Within DFT-r2SCAN, La2O3 [No. 191] (initial structure: P321) (remark: doubtful: it includes the strain energy of another functional's geometry) is found to have an energy relative to the P-3m1 structure of 261.5 meV/atom.
Within DFT-r2SCAN, Na2NiO2 [No. 11] (remark: doubtful: it includes the strain energy of another functional's geometry) is found to have an energy relative to the P-3m1 structure of -229.9 meV/atom.